{"compound": "PtCl3I", "space_group": "C2/m", "method": "rVV10", "remark": "without LO-TO splitting", "highest zone-center phonon frequency [cm⁻¹]": 303}
{"compound": "MoZnAl₂", "space_group": "I-4m2, #119", "method": "r2SCAN", "remark": "without LO-TO splitting", "highest zone-center phonon frequency [cm⁻¹]": 367}
{"compound": "FrCs₃Br₄", "space_group": "Cmmm, #65", "method": "r2SCAN", "remark": "without LO-TO splitting", "highest zone-center phonon frequency [cm⁻¹]": 84}
{"compound": "In4Sb3Bi", "space_group": "P-43m", "method": "r2SCAN", "remark": "without LO-TO splitting", "highest zone-center phonon frequency [cm⁻¹]": 168}
{"compound": "Pb₅SSe₄", "space_group": "C2/m, #12", "method": "r2SCAN", "remark": "without LO-TO splitting", "highest zone-center phonon frequency [cm⁻¹]": 179}
{"compound": "Sr₂Mn₂OTe₂F₂", "space_group": "I4/mmm, #139", "method": "r2SCAN", "remark": "without LO-TO splitting", "highest zone-center phonon frequency [cm⁻¹]": 350}
{"compound": "Pb₂Cd₂S₃Te", "space_group": "Cm, #8", "method": "HSE06", "remark": "without LO-TO splitting", "highest zone-center phonon frequency [cm⁻¹]": 239}
{"compound": "BaSrCa₂As₂O", "space_group": "I4mm, #107", "method": "MACE-MPA-0 (machine-learned potential)", "remark": "without LO-TO splitting", "highest zone-center phonon frequency [cm⁻¹]": 331}